{"compound": "monoclinic Fe10CoPd", "space_group": "No. 12", "method": "r²SCAN", "remark": "doubtful: two programs disagree under PBEsol", "mean density of states in a window of roughly ±0.4 eV centred on E_F [states/eV per atom]": 0.535}
{"compound": "(100)-oriented orthorhombic CoAl2TeO8 surface", "space_group": "No. 65", "system": "9.2 Å slab", "method": "r²SCAN", "vacuum work function [eV]": 6.89}
{"compound": "tetragonal La3ScPd12", "space_group": "No. 123", "method": "r²SCAN", "lattice constant a [angstrom]": 4.154, "unit-cell parameter c [angstrom]": 16.52}
{"compound": "monoclinic AsP3", "space_group": "No. 6", "system": "2D sheet, number of layers: 2", "method": "rVV10", "remark": "doubtful", "valence band maximum below the vacuum level [eV]": 5.28}
{"compound": "Lu2Ir2O7 pyrochlore", "system": "V_O^{×} (next to 2 Ir), 44-atom host supercell", "method": "HSEsol", "mean density of states in a window of roughly ±0.4 eV centred on E_F [states/eV per atom]": 0.270}
{"compound": "(100)-oriented monoclinic TeSe5 surface", "space_group": "No. 5", "system": "15.8 Å slab", "method": "HSE06@PBE", "calculated band gap [eV]": 0.89}
{"compound": "orthorhombic CuSiO3", "space_group": "No. 51", "method": "TM", "remark": "not the ground state", "largest atomic spin magnetic moment [Bohr magnetons]": 0.681}
{"compound": "(10-10)-oriented hexagonal Hf5In surface", "space_group": "No. 189", "system": "4.7 Å slab", "method": "r²SCAN", "mean distance to the closest neighbouring atom [angstrom]": 2.936, "film thickness t from the outermost nuclear positions [angstrom]": 2.913, "separation of the closest pair of atoms [angstrom]": 2.876}
{"compound": "rhombohedral Mn3WO6", "space_group": "No. 148", "system": "Mn_i^{×}, 40-atom cell, μ_i = μ_i(pure element)", "method": "r²SCAN", "remark": "not the ground state", "formation enthalpy [eV]": 2.35}
{"compound": "CdCl2", "space_group": "R-3m", "system": "sheet, 3 layers", "method": "PBEsol+D3(BJ)", "valence band maximum below the vacuum level [eV]": 8.06}
{"compound": "trigonal Ti2W", "space_group": "No. 164", "method": "HSE12s", "mean density of states in a window of roughly ±0.4 eV centred on E_F [states/eV per atom]": 1.123}
{"compound": "(010)-oriented orthorhombic Pt6Ge3Si surface", "space_group": "No. 38", "system": "3.5 Å slab", "method": "PET-OMat-S (machine-learned potential)", "surface formation energy [J m⁻²]": 0.70}
{"compound": "orthorhombic TiVCSi", "space_group": "No. 25", "method": "DFT-LDA", "mean density of states in a window of roughly ±0.4 eV centred on E_F [states/eV per atom]": 0.664}
{"compound": "(100)-oriented tetragonal CaPtZnAl2 surface", "space_group": "No. 107", "system": "6.2 Å slab", "method": "GGA-PBEsol", "vacuum work function [eV]": 3.84}
{"compound": "orthorhombic BaZnGa", "space_group": "No. 62", "system": "Ga_Zn^{×}, 24-atom cell, μ_i = μ_i(pure element)", "method": "HSE", "remark": "doubtful: it includes the strain energy of another functional's geometry", "formation enthalpy [eV]": -0.62}
{"compound": "tetragonal AgCuAl2Te4", "space_group": "No. 121", "method": "DFT-LDA", "Hill-averaged shear modulus G_H [GPa]": 22.25, "polycrystalline Young's modulus (Hill) [GPa]": 59.35, "elastic constant C11 [GPa]": 78.38, "elastic constant C12 [GPa]": 51.27, "elastic constant C13 [GPa]": 49.74, "elastic constant C33 [GPa]": 78.39}
{"compound": "tetragonal LuScNb2Si2", "space_group": "No. 99", "method": "HSE", "remark": "doubtful: it includes the strain energy of another functional's geometry", "energy of mixing ΔE_mix (reference states: ScNbSi and LuNbSi, both in space group P4/nmm) [meV/atom]": 4.616}
{"compound": "monoclinic NbCo2Te3", "space_group": "No. 11", "system": "2D sheet, 1 ML", "method": "rVV10", "vacuum work function [eV]": 4.60}
{"compound": "triclinic Ga5Al2Sb7", "space_group": "No. 1", "system": "Cd_Ga (site 1 of 3), 1 out of 10", "method": "GGA-PBEsol", "ΔE_sub [eV]": 0.59}
{"compound": "monoclinic AsPN2F4", "space_group": "No. 8", "method": "PET-MAD-S 1.6+D3(BJ) (machine-learned potential)", "average volume per atom [Å³/atom]": 13.9}
{"compound": "trigonal Hf3RhCu2Al3", "space_group": "No. 157", "system": "Rh_Al^{×}, 54-atom host supercell", "method": "HSE", "mean density of states in a window of roughly ±0.4 eV centred on E_F [states/eV per atom]": 0.505}
{"compound": "NiAl5", "space_group": "P-3m1", "system": "(11-20) surface, 7.0 Å film", "method": "r²SCAN", "remark": "doubtful", "mean density of states in a window of roughly ±0.2 eV centred on E_F [states/eV per atom]": 0.385}
{"compound": "(110)-oriented cubic MnCu2Ga surface", "space_group": "No. 225", "system": "6.2 Å slab", "method": "HSE", "magnetic moment per atom [μ_B/atom]": 1.08}
{"compound": "monoclinic Ba2SrAl2As4", "space_group": "No. 12", "method": "GAM", "electron band mass [mₑ]": 0.31}